First-principles data

Compound	System	Functional	Remark	log₁₀(r(oxidised Co)/r(SiO2)), T = 250 °C	log₁₀(r(oxidised Co)/r(SiO2)), T = 400 °C	log₁₀(r(oxidised Co)/r(SiO2)), T = 550 °C
wurtzite CoO(0001) with 5.7 bridging OH per nm² (a model of cobalt's native oxide) versus amorphous SiO2 with 4.1 OH per nm²	initial uptake of MoOF4 with no inhibitor, precursor at 10 Pa	transition-state theory on r2SCAN+rVV10 (no better than guessing on published processes)	this method missed its lab check on sticking probabilities; first steps on ideal surfaces, not a film's selectivity; one patch of a glass that a learned potential made; the slab has a lower form; this approach missed its lab check on selectivity; uptake on oxidised Co may be too high	0.0	0.5	0.8